First-principles data

Q: What does r²SCAN+D3(BJ) give for RbNaAg4Au2S4 (space group C2/m) (remark: doubtful: it includes the strain energy of another functional's geometry)?
A: The E_mix (ref. RbAg2AuS2 and NaAg2AuS2, both C2/m) is 3.401 meV atom⁻¹.